Compound & Space group & System & Method & Remark & Result & experimental value \\
\hline
Ti3O4 & I4/mmm & - & r2SCAN & - & signed spin polarisation of the current (majority +, minority −) 0.0 %; minimum plasma frequency over all directions 2.30 eV; maximum directional plasma frequency ω$_p$,max 7.17 eV; product of bulk resistivity and electron mean free path 9.4 10⁻¹⁶ Ω m²; ρλ along the best axis 6.6 10⁻¹⁶ Ω m²; resistivity scaling figure of merit ρ$_0$ × λ (worst axis) 59.8 10⁻¹⁶ Ω m² & - \\
SrAs$_3$ & C2/m, monoclinic & - & r²SCAN+rVV10 & - & cell volume per atom 25.0 Å³/atom & - \\
Sb$_2$(AsO$_4$)(PO$_4$) & Pm, monoclinic & - & r2SCAN & - & ΔH$_f$ -1.69 eV/atom & - \\
SrSn$_4$Te$_5$ & I4/m, tetragonal & - & r²SCAN+rVV10 & - & cell volume per atom 33.0 Å³/atom & - \\
Tl$_3$AsSe$_3$ & R3m, rhombohedral & - & r²SCAN+rVV10, averaged at 300 K & - & average effective mass of holes 0.63 m_0 & - \\
CaCu$_2$H$_4$ & P4/mmm, tetragonal & - & r2SCAN & - & ΔH$_f$ -0.12 eV/atom & - \\
B2 TiRu & Pm-3m, cubic & - & r2SCAN & - & solar absorptance α$_s$ (flat surface) 44 %; plasmonic figure of merit −ε′/ε″ at 633 nm 0.00; reflectance (633 nm) 59 %; light transmittance τ$_v$ of a layer of thickness 10 nm under daylight illumination 9 %; difference in reflectivity between polarization directions at a wavelength of 633 nm 0 points; intermediate-to-maximum principal plasma frequency ratio 1 & - \\
USi$_3$ & Pm-3m, cubic & - & r2SCAN & - & calculated density 8.20 g/cm3; energy relative to competing phases 9 meV atom⁻¹; DOS at E$_F$ 0.46 per eV per atom & density = 8.15 g/cm³ (cubic, theoretical density) \\
TaTeSe & P3m1, trigonal & - & r²SCAN+rVV10 & - & maximum directional plasma frequency ω$_p$,max 4.78 eV; average in-plane plasma frequency 4.78 eV & - \\
CaBeGe & P4/nmm, tetragonal & - & r2SCAN & - & net magnetic moment μ 0.00 μ_B/atom & - \\
ordered Na$_{0.5}$Li$_{2.5}$N & P6/mmm, hexagonal & - & r2SCAN & - & ⁷Li nuclear quadrupole resonance frequency 0.340 MHz; lithium-7 quadrupolar coupling 0.679 MHz & - \\
ZrIrBi & F-43m, cubic & - & r2SCAN & - & cell volume per atom 22.3 Å³/atom & - \\
KYNi3As3O & P4/nmm & - & PBEsol, from the Fermi surface & - & average plasma frequency 4.23 eV & - \\
LuHCl$_2$ & R3m, rhombohedral & - & r²SCAN+rVV10 & - & calculated density 5.58 g/cm3; energy relative to competing phases -51 meV atom⁻¹; E$_{coh}$ per atom 4.42 eV/atom & - \\
Cd(HCO$_2$)(OH) & Pmn2$_1$, orthorhombic & gap: HSE06, wavelength: 589, thickness: 500 & r2SCAN & - & calculated Kane energy at the minimum direct band gap 0.39 eV & - \\
Rb$_2$TeS$_2$ & Imm2, orthorhombic & - & r²SCAN+rVV10 & - & net magnetic moment μ 0.00 μ_B/atom & - \\
Al$_3$B$_4$N & R3m, rhombohedral & - & r2SCAN & - & ΔH$_f$ -0.29 eV/atom & - \\
Li$_2$MgAl$_3$ & I4$_1$/amd, tetragonal & - & PBEsol & - & cell volume per atom 17.0 Å³/atom & - \\
ZrSCl & P3m1 & - & r²SCAN+rVV10 & - & calculated density 3.96 g/cm3; energy relative to competing phases 171 meV atom⁻¹; E$_{coh}$ per atom 5.27 eV/atom; DOS at E$_F$ 0.61 per eV per atom & - \\
ScGeS$_3$ & R-3, rhombohedral & - & rev-vdW-DF2 & - & calculated energy band gap 1.17 eV & - \\
NaBiSn$_2$Te$_4$ & R-3m, rhombohedral & - & r²SCAN+rVV10 & - & wavenumber of the softest optical phonon 41 cm-1; top of the phonon spectrum at Γ with the LO–TO correction applied 175 cm-1 & - \\
RbCu6P2 & P4/mmm & - & r²SCAN+rVV10, from the Fermi surface & - & average plasma frequency 4.51 eV & - \\
K2TlClF4 & P4/mmm & - & r2SCAN & - & calculated smallest direct gap 1.47 eV & - \\
Tl2FeBrF4 & P4/mmm & - & r2SCAN & - & net magnetic moment μ 0.00 μ_B/atom & - \\
SrHgSi & Imma, orthorhombic & - & r2SCAN & - & calculated density 6.80 g/cm3; energy relative to competing phases -8 meV atom⁻¹; E$_{coh}$ per atom 2.81 eV/atom; DOS at E$_F$ 0.37 per eV per atom & - \\
LiPt$_3$BeZn & P3m1, trigonal & - & r2SCAN & - & ΔH$_f$ -0.67 eV/atom & - \\
LiVMo$_3$O$_{12}$ & Pm, monoclinic & - & r²SCAN+rVV10 & - & ΔH$_f$ -2.19 eV/atom & - \\
ScSiS & P4/nmm, tetragonal & - & isotropic Eliashberg theory in PBEsol & - & superconducting T$_c$ within the isotropic approximation to Eliashberg theory 0.3 K & - \\
YIr$_2$P$_2$ & P-3m1, trigonal & - & PBEsol, at 300 K with vibrations & - & PBEsol volume at 300 K including vibrational effects 17.03 Å³/atom & - \\
NaAlSe$_2$ & I4/mcm, tetragonal & - & DD-RSH-CAM with spin-orbit coupling & - & calculated energy band gap 3.96 eV & - \\
ThRhP & P63/mmc & - & r2SCAN & - & calculated density 10.27 g/cm3; energy relative to competing phases -41 meV atom⁻¹; E$_{coh}$ per atom 6.36 eV/atom; DOS at E$_F$ 0.36 per eV per atom & - \\
downeyite (SeO$_2$) & - & - & G0W0 with the Bethe-Salpeter equation (from r²SCAN) & estimated for the indirect exciton, with the direct one at 5.06 eV & calculated optical bandgap at the G0W0/BSE level 4.69 eV & - \\